{"formula": "matlockite-type CaIF", "sg": "P4/nmm", "xc": "r2SCAN+rVV10 shifted to the HSE06 gap", "n(E ⊥ c) at 589 nm": 1.99, "index of refraction along c at a wavelength of 589 nm": 1.88}